Task: estimate the r2SCAN+rVV10 result for GaBa2SbS5 in Cmc21, #36.
Answer: electron effective mass me* along the a direction 0.18 m0, me*[001] 0.70 m0 and electron effective mass along the b axis 1.4 m0

Task: estimate the DFT (r2SCAN) result for RbH2AsO3Se in Cm, #8.
Answer: E_hull 0.0 meV/atom, E_coh per atom 3.65 eV atom⁻¹ and density 3.54 g/cm^3

Task: estimate the hybrid DFT (HSE06) result for monoclinic SiP2O7.
Answer: theoretical Eg (direct) 8.24 eV and theoretical band gap including spin-orbit coupling 8.24 eV

Task: estimate the DFT (r2SCAN) result for W2Y2C3 in C2/m, #12.
Answer: density of states at the Fermi energy 0.36 per eV per atom